Formula	Space group	Case	Theory	Surface energy σ [J m-2]
Hf4GeSi	P4/mcc	(101) surface, 6.1 Å film	r²SCAN	2.23
(110) NiTaTi₂ surface	#123	8.4 Å film	MACE-MPA-0 (machine-learned potential)	1.88